Computed values

compound	space group	method	remark	ratio of the best direction's lattice thermal conductivity to the worst's at 300 K by the Boltzmann equation in r2SCAN+U	lattice thermal conductivity in its worst direction at 300 K by the Boltzmann equation in r2SCAN+U [W/(m K)]	mean lattice thermal conductivity at 300 K by the Boltzmann equation in r2SCAN+U [W/(m K)]	mean lattice thermal conductivity in r2SCAN+U at 300 K in grains of 20 nm [W/(m K)]
K2Cu3Ge5O14	P-1, no. 2	Boltzmann equation in r2SCAN+U	without scattering by spins	2.46	1.29	2.29	1.44